DFT results

- Ca$_3$MgN (Pm$\bar{3}$m), Pb-on-Mg substitution (Pb$_\text{Mg}$), 1 in 8: r2SCAN+rVV10 density of states within about 0.4 eV of the Fermi level 0.608 states/eV per atom
- Y$_2$Pd$_2$Si (C2/m): PET-OMat-S (machine-learned potential) volume 20.4 Å³ per atom
- AuGaS2 (R-3m), O substituting for S, 1 in 14: WC (remark: doubtful: it includes the strain energy of another functional's geometry) substitution energy -0.97 eV
- RuRh$_2$NiAl$_4$ (P4mm): DFT (r2SCAN) lattice constant a 2.978 Å, lattice constant c 11.62 Å
- MgCd2S3 (Immm): r2SCAN-L calculated widest gap near the Fermi level 1.098 eV, calculated gap between filled and empty levels 1.098 eV
- TiSiSb, (100) film, about 9 Å thick (on the ordered crystal's own axes), with Hf for the outermost Ti: DFT (PBEsol) work function 4.11 eV
- MnFe$_3$PtPd, film, in (110) orientation,, about 8 Å thick (on the ordered crystal's own axes): hybrid DFT (HSE06) calculated band gap 0.00 eV
- NaInGe2O6 (C2/c), neutral Na-on-In antisite, 40-atom cell: PBEsol+D3(BJ) net spin moment of the cell 2 μB, largest spin moment on one atom 0.689 μB
- K$_4$Ag$_2$Au$_2$Se$_3$S (Imm2): DFT (PBEsol) volume 26.1 Å³ per atom
- Ti10PdSb5 (C2), neutral Pd-on-Ti antisite (6-fold site), 32-atom cell: hybrid DFT (HSE06) density of states within about 0.4 eV of the Fermi level 0.590 states/eV per atom
- bcc chromium, (311)-oriented surface, 3.8 Å film: HLE17 (remark: doubtful: the run may have ended in a false, metastable or unconverged electronic or spin state) magnetic moment 4.85 μB per atom
- NbAu$_2$ (P6/mmm), Ti-on-Au substitution (Ti$_\text{Au}$), 1 in 18: DFT (r2SCAN) (remark: doubtful) net spin moment of the cell 2.759 μB
- Y$_5$Sc$_3$C$_2$N$_2$S$_4$ (Cm): DFT (PBEsol) density of states within about 0.4 eV of the Fermi level 0.237 states/eV per atom, energy of mixing from Y4CNS2 and Sc4CNS2 in the P2/m structure 32.39 meV/atom
- PdTl$_2$Cl$_6$ (Fm$\bar{3}$m): optB88-vdW bulk modulus 23 GPa
- Sc$_4$Ru$_2$GaSn (R$\bar{3}$m), Pb-on-Sn substitution (Pb$_\text{Sn}$), 1 in 4: DFT (r2SCAN) lattice constant a 4.684 Å, lattice constant c 23.09 Å, mean distance from the doped site to its 14 nearest neighbours 3.109 Å, change in volume per atom 0.461 %
- Ni$_2$TeSe$_3$, neutral Te vacancy (V$_\text{Te}$) in a sheet, 36-atom cell: DFT (r2SCAN) height between the outermost atoms 3.047 Å, mean outward shift of the defect site's first shell of neighbours 0.051 Å, largest shift of a host atom 0.100 Å
- Ba$_3$SrNb$_2$O$_9$ (P$\bar{3}$m1): DFT (PBEsol) (remark: doubtful) hole mass (harmonic mean over directions) 1.796 m_e
- Ca$_2$YAgSe$_4$ (P2/m), As-on-Se substitution (As$_\text{Se}$) (next to 2 Ag, 3 Ca and 1 Y), 1 in 16: DD-PBE0 (remark: doubtful: the run may have ended in a false, metastable or unconverged electronic or spin state) net spin moment of the cell 0.500 μB, largest spin moment on one atom 0.119 μB
- LaGa$_2$Ge$_2$ (P$\bar{3}$m1): DFT (LDA) density of states within about 0.2 eV of the Fermi level 0.361 states/eV per atom
- Rh2PtAl4 (C2/m): DFT (r2SCAN) volume 14.8 Å³ per atom
- MgLa$_4$Cu (P4/mmm), (101)-oriented surface, 10.6 Å film: DFT (r2SCAN) surface energy 0.83 J/m²
- orthorhombic ordered LaGa0.5Al0.5Si2 (Amm2): DFT (PBEsol) volume 19.7 Å³ per atom
- SnAu$_2$F$_8$ (P$\bar{1}$), two-dimensional crystal, 2 layers: r2SCAN+D3(BJ)-ATM electron affinity 7.25 eV
- Fe$_2$Al$_3$ (I4/mmm): WC density of states within about 0.2 eV of the Fermi level 0.931 states/eV per atom, spin polarisation near the Fermi level -13.70 %, largest spin moment on one atom 0.077 μB